First-principles data

[PBE] NaLaHf₂O₆ (No. 123): bulk modulus = 168 GPa
[PBE] SnSiGe₂ (No. 166), (0001) in-plane biaxial strain of +2.25%: strain normal to the (0001) plane = -1.222 %